Computed values

According to DFT-LDA, a (100) surface slab of CaBi2F8 (thickness t ≈ 8 Å (ordered-cell indices), H substitution at the outermost F sites) has an electron affinity of 3.0 eV.
According to DFT (PBEsol), the (0001) surface of NpCl3 in P63/m (8.4 Å film) has an electron affinity of 4.6 eV.
At the DFT (PBEsol) level, a CsRbO(11-20) slab in R3m (4.1 Å thick) shows an electron affinity of 1.2 eV.
According to r2SCAN meta-GGA, a double perovskite lanthanum zinc titanate(010) slab (11.2 Å thick) has an electron affinity of 2.6 eV.
According to HSEsol, the (10-10) surface of Ag2Cr2TiSe6 in P-31m (10.8 Å film) (remark: doubtful: this k-mesh is coarse for a metal) has an electron affinity of 4.9 eV.
At the HISS level, a CaAuAs(11-20) slab in P63mc (11.0 Å thick) shows an electron affinity of 3.0 eV.
At the HSE06 hybrid DFT level, a Sr2PtNiO6(11-20) slab in R-3 (8.3 Å thick) (remark: doubtful) shows an electron affinity of 6.0 eV.
According to SCAN+rVV10, the (11-20) surface of MgPbSnS3 in P3m1 (7.9 Å film) has an electron affinity of 3.3 eV.
At the vdW-DF3-opt2 level, a KLiCu2Br4(001) slab in I222 (4.2 Å thick) shows an electron affinity of 3.1 eV.
According to HSE06 hybrid DFT, the (11-20) surface of SrMnTeO6 in P312 (7.6 Å film) has an electron affinity of 4.4 eV.
According to HSEsol, a Ga3NP2(100) slab in I-4m2 (3.6 Å thick) has an electron affinity of 3.7 eV.
At the r2SCAN meta-GGA level, a NaCd2InS4(100) slab in I-42m (15.1 Å thick) shows an electron affinity of 4.4 eV.
At the r²SCAN+SOC level, a SiGe(110) slab in Fmmm (slab thickness 12.7 Å, H-passivated) shows an electron affinity of 3.7 eV.
According to DFT-LDA, the (101) surface of SrGaAlSe4 in P4/nbm (12.0 Å film) has an electron affinity of 4.2 eV.
According to r2SCAN meta-GGA, a Zn5S2Te3(100) slab in I-4m2 (4.1 Å thick) has an electron affinity of 3.3 eV.
At the r²SCAN+D3(BJ)-ATM level, the (100) surface of AlB2N2P in I-4m2 (5.9 Å film) (remark: doubtful: the cells may differ in a second way, such as a distortion that only some of them made, so their differences needn't come from the stated change) shows an electron affinity of 3.7 eV.
According to SCAN, a sheet of In5GaTeSe5 in Cm (1 layer) (remark: doubtful) has an electron affinity of 4.2 eV.
At the r²SCAN+rVV10 level, a nanosheet of In8Te2Se3S3 (remark: doubtful) shows an electron affinity of 4.1 eV.
According to HSE12s, an antifluorite dimagnesium carbide(111) slab (18.8 Å thick) has an electron affinity of 1.8 eV.
According to r2SCAN meta-GGA, a CsLiCl2(001) slab in P4/nmm (9.4 Å thick) has an electron affinity of 0.5 eV.
According to DFT (PBEsol), the (100) surface of Rb2AgBiCl6 in I4/m (11.0 Å film) has an electron affinity of 4.0 eV.
At the DFT (PBEsol) level, a Hg3SeTe2(100) slab in I-4m2 (6.8 Å thick) shows an electron affinity of 4.4 eV.
According to HSE06 hybrid DFT, a Mg3Pb4Se7(100) slab in C2/m (8.3 Å thick) has an electron affinity of 4.2 eV.
According to HSE06 hybrid DFT, a S_O center in a sheet of LaOAt (1 out of 8) has an electron affinity of 2.4 eV.